According to HSE, a Fe substitutional on Ga paired with a Zn substitutional on Ga (FeGa–ZnGa) in α-gallium nitride (charge -1, spin 5/2, about Cs symmetry, nucleus: Fe with 4 N at 1.92 to 1.98 Å, part of the defect and with the most spin) (remark: transition-metal guests' couplings missed their lab check; the orbital term is left out, and may be large) has an isotropic ⁵⁷Fe hyperfine coupling a of -15.2 MHz and an axial ⁵⁷Fe hyperfine coupling b (A∥ = a + 2b) of -0.12 MHz. According to r²SCAN, an In atom (bonded to 4 O; to 5 O without the defect; 2.68 Å from the defect) at an O vacancy (charge +2; the missing O was bonded to 2 In and 1 Ga; nearest metals In at 2.1 Å, In at 2.7 Å, Ga at 3.0 Å, Ga at 3.0 Å and Ga at 3.2 Å) in amorphous In-Ga mixed oxide with a molar In-to-Ga ratio of 1:1 (remark: such values missed their lab check, which had only other elements; a learned potential made the glass; includes a lasting rearrangement of the glass) has a quadrupole coupling C_Q of ¹¹⁵In of -248 MHz and a field-gradient asymmetry η of 0.80. According to DD-PBE0 on HSE06 geometries, a Cd substitutional on Ga paired with a P-site vacancy (CdGa–VP) in zinc-blende gallium phosphide (space group F-43m, no. 216) (spin-1/2 center with charge +1, near-Cs symmetry) (remark: this charge is never the stable one) has a net spin on all the Cd atoms of 0.13 electrons, a net spin on all the Ga atoms of 0.61 electrons and a net spin on all the P atoms of 0.27 electrons. At the DD-r2SCAN level, a Co substitutional on Hf (CoHf) in hafnon (hafnium silicate) (total spin moment of 6 μB in the +1 charge state and 5 μB in the 0 charge state) (remark: the same atoms are lower as another defect; the spin is unsure; from an extrapolated curve; such values missed their lab check) shows a relaxation energy (charge +1, from the geometry of charge 0) of 1.33 eV and a Huang Rhys factor (charge +1, from the geometry of charge 0) of 37. According to PW6B95-D3(BJ)//ωB97X-D3(BJ), the gas-phase proton-transfer reaction SiH2I2 + CH3CH2OH → SiHI2OCH2CH3 + H2 has a reaction enthalpy at 298 K of -102.8 kJ/mol. According to PBE0-D3(BJ) on r2SCAN+rVV10 geometries, the reaction Si-O + NH3 → Si-NH2 + H-O of one molecule with one Si-O bond in glassy SiO2 of low density (one bond selected for low TS and product energies, r = 1.63 Å, CN(attacked Si) = 4 O, CN(leaving O) = 2 Si, angle at the leaving atom 160°) (remark: barely checked against measurements; the glass is a bond-switching model; probably about 0.2 eV too low, to judge by coupled cluster on molecules) has a transition-state energy (relative to the free gas and the empty glass) of 0.57 eV and an activation barrier (from the molecule's lowest state beside the bond) of 1.42 eV. At the HSE06 on r2SCAN geometries level, a Zn atom (with a share of the trapped electrons; neighbours O at 2.06 and 2.08 Å; H at 1.60 Å; nearest metal Zn at 2.61 Å; 1.48 Å from the defect) at an O vacancy with one H 2.5 Å away (charge -1; as H on metal; the missing O was bonded to 1 In and 3 Zn; the metals nearest to the vacant site are Zn at 1.5 Å, Zn at 1.7 Å, In at 2.1 Å, Zn at 2.1 Å and Zn at 3.1 Å) in amorphous In-Zn mixed oxide with a molar In-to-Zn ratio of 1:3 (remark: such values missed their lab check; a learned potential made the glass; it may ionize in a larger cell; metals trap two of the electrons, and in HSE06 such forms are almost never as stable as charge +1; the sign means little, as η is near 1) shows a quadrupole coupling C_Q of ⁶⁷Zn of 19.1 MHz and a field-gradient asymmetry η of 0.99. At the RPBE on rescaled PBEsol geometries level, a free-standing 0.47 nm diameter [111] nanowire of Ni (space group Fm-3m) (10 atoms per repeat, 300 K, current along the wire) (remark: not checked against measurements; a lower magnetic state may have been missed; very sensitive to the Fermi level) shows a ballistic conductance of 2.42 G₀, a ballistic conductance per cross-sectional area of 1.03 ×10¹⁵ S/m², a ratio to the bulk's ballistic conductance per area of 0.620, a ratio to the bulk's conductivity (at the same constant relaxation time) of 0.562 and a share of the ballistic conductance in the majority spin channel of 41 %. At the rev-vdW-DF2 level, adsorbed Si2H6 on Me-amd-precovered (2.5 nm⁻²) Rh(111) (1.57 nm² cell, Me-amd: N,N'-dimethylacetamidinate) (remark: it may split as it lands) shows a net Bader charge on the adsorbate of 0.01 e, a work function change on adsorption of 0.04 eV and a highest harmonic wavenumber of the adsorbate of 2168 cm-1. At the GGA-PBEsol level, substitutional Mn–V_Ni pair diffusion along the Σ3 (111)[1-10] symmetric tilt grain boundary in CsCl-type NiAl (remark: not checked against measurements; a path might leave an antisite behind; a lower path may exist) shows a migration barrier (along [1-10]) of 2.11 eV, a migration barrier (along [11-2]) of 2.11 eV, a migration barrier in the easiest direction minus the bulk's of -0.59 eV and a migration barrier in the easiest direction minus the bulk's, plus the segregation energy of -0.86 eV. At the r2SCAN ΔSCF on r2SCAN+rVV10 geometries level, a Cl atom (bonded to Ta, and to Al of the surface; Cl-Ta 2.46 Å, Cl-surface Al 2.59 Å) of intact adsorbed TaCl5 on bare Al(111) (coverage 0.91 per nm²) (remark: its lab check passed, but had no case like this) shows a core-level Cl 2p3/2 binding energy (from the Fermi level, calibrated to one measured line) of 198.37 eV. At the RPBE//r2SCAN+rVV10 level, the etch step (*Ge)(*Si)(*SiH)GeF + HF(g) → (*Ge)(*SiH)GeF2 + *SiH (HF breaking the Ge-Si back bond) on Si0.5Ge0.5(100)-(2×1), with one H on each dimer atom (at the Ge that starts bonded to F at 1.77, Si at 2.40, Si at 2.46 and Ge at 2.44 Å, whose 2.40 Å bond breaks, 1.22 nm² cell) (remark: not checked against measurements; one random arrangement of the alloy) shows an adsorption energy before reaction (negative if bound) of -0.19 eV and a reaction energy (from the separated reactants to the product) of 0.26 eV. At the HSE06 ΔSCF on r2SCAN+rVV10 geometries level, a C atom (bonded to H, 2 C and Hf; one of 5 alike) of intact adsorbed HfCp(NMe2)3 on clean hexagonal La2O3(0001) (adsorbed at a surface density of 0.83 × 10¹⁴ per cm²) (remark: not checked against measurements; a little less sure, as it converged slowly) shows a core-level C 1s binding-energy shift (relative to C bonded to H, 2 C and Hf in gaseous HfCp(NMe2)3) of -0.96 eV. At the RPBE on rescaled rev-vdW-DF2 geometries level, inward migration of F at the Mo3Si(110) surface with Si termination (F coverage 10.3 nm⁻² (7 per cell), least strongly bound atom, lowest-energy subsurface site at depth ≤ 2.15 Å → lowest-energy site at depth 2.15–4.3 Å, others stay on the surface) (remark: not checked against measurements) shows an overall barrier (without zero-point energy) of 0.00 eV. According to HSE06 ΔSCF, an O atom (bonded to 1 Si at 1.64 Å and 2 Hf at 2.26 to 2.39 Å; 3.0 Å from the defect's centre; 1.4 Å into the amorphous HfO2 from the interface) at an O vacancy with added F (charge +1; 0.5 Å into the amorphous HfO2 from the interface) in a stack of HfO2 on Si(001) (remark: atoms' shifts narrowly missed their lab check; one small model of the interface) has a core-level O 1s binding-energy shift (relative to the mean line inside the amorphous HfO2 without the defect) of 0.64 eV. According to GGA-PBEsol, a single Pd adatom on Ti(0001) (remark: the program warned about an electronic state) has a distance to the nearest Ti atom (at its lowest site) of 2.48 Å, a height above the clean surface's outermost atom (at its lowest site) of 1.75 Å and a magnitude of its Hirshfeld spin moment (at its lowest site) of 0.01 μB.